First-principles data

amorphous SiO$_{2}$ with 4.1 OH per 100 Å² of surface, reaction O-H* + Hf(OtBu)4 → O-Hf(OtBu)3* + tBuOH (Hf(OtBu)4 = tetrakis(tert-butoxo)hafnium) at a full inhibitor layer of bis(dimethylamino)dimethylsilane (bound by SiMe2(NMe2)2 + H* → SiC4H12N* + C2H7N; 2.1 per nm²), 1.45 nm² supercell, gas pressure 10 Pa; transition-state theory on HSE06-D3(BJ)//r²SCAN+rVV10 (remark: not checked against measurements; one patch of a glass that a learned potential made; the slab has a lower form; with estimated vibrations); log10(k$_{rev}$/s⁻¹) at 250 °C: 6.2; log10 of the reactive sticking probability at 250 °C: -19.0
a-InGaZnO$_{4}$ at a low density of 5.24 g/cm³, In atom (with a share of the trapped electrons; neighbours O at 2.29, 2.41 and 2.50 Å; nearest metal Zn at 3.04 Å; 2.51 Å from the defect) at interstitial H (charge -1; as a hydroxyl; nearest metals In at 2.5 Å, In at 2.7 Å, Zn at 2.8 Å, In at 2.8 Å and In at 3.1 Å); HSE06 on r²SCAN geometries (remark: such values missed their lab check, which had only other elements; a learned potential made the glass; metals trap two of the electrons, and in HSE06 such forms are almost never as stable as charge +1; includes a lasting rearrangement of the glass); quadrupole coupling constant C_Q of ¹¹⁵In: -190 MHz; quadrupolar asymmetry parameter η$_{Q}$: 0.50
SiF-covered Mo(321), lateral cell area: 1.11 nm²; rev-vdW-DF2 (remark: at best metastable in rev-vdW-DF2; a forced packing, past saturation); φ (coverage 12.6 nm⁻²): 6.22 eV; layer-averaged Bader charge of the adsorbates at a surface density of 12.6 nm⁻²: -0.13 e
beta-Si3N4 [P63/m], vacancy of N, on the N site with 3 Si neighbours at a mean 1.74 Å, net spin 1 μB at charge 0 and 0 μB at charge -1, in a metastable form at charge 0; HSE06 hybrid DFT (remark: such barriers missed their lab check, and real ones can be far lower); ΔE$_{b}$ for e⁻ capture (Marcus), initial charge state 0: 0.82 eV; classical thermal barrier for hole capture from the 1D configuration-coordinate model, starting charge state -1: 1.28 eV; activation barrier for capture of a hole at charge -1, Marcus model: 0.96 eV
bare NiSi (010) substrate (Pnma axes, b < a, c), surface Ni atom (bonded to H and 4 Si, and to Al of the adsorbate; 0.1 Å above the adsorbate-free surface's top heavy atom) beside reacted AlHMe2 (split into CH4Al (on Ni and Si) and CH3 (on Si)), at a coverage of 0.89/nm²; PBEsol ΔSCF on r²SCAN+rVV10 geometries (remark: its lab check passed, but had no case like this; the thin slab distorts; the surface is metastable, as it has a lower form; other products may be lower); binding energy offset of the nickel 2p3/2 photoemission peak from the substrate's own peak: -0.25 eV
otherwise H-terminated Si(001)-(2×1), reaction SiH2Cl* + H* → SiH2* + HCl(g) (elimination from an adsorbed fragment; the group's Cl leaves with the other site's H, and its Si atom bonds to that site) at neighbouring atoms of two dimers in one row (Si-SiH2Cl and Si-H), lateral cell area of 2.36 nm²; ωB97M-V//r²SCAN+rVV10 (remark: not checked against measurements); ΔE to the non-interacting products (reaction energy): 2.17 eV; energy of reaction to the adsorbed products (desorption not included): 1.97 eV; desorption energy of the gas-phase product: 0.20 eV
RhTe [P63/mmc], r2SCAN structure; DFT (PBEsol); v$_{F}$ (Fermi-surface average): 6.77 ×10⁵ m/s
amorphous Si:H at 10 at.% H concentration (cell composition H$_{12}$Si$_{108}$), one H2 molecule, most stable site in a single supercell, center 2.89 Å from the nearest unperturbed host atom, shortest guest–host distance d(H–Si) = 2.66 Å, static; r²SCAN+rVV10 (remark: a learned potential made the glass); atoms-in-molecules (AIM) net molecular charge: -0.05 e; internuclear distance of the molecule's bond: 0.753 Å; largest single-atom displacement of the glass network: 0.08 Å; E$_{strain}$ (glass): 0.01 eV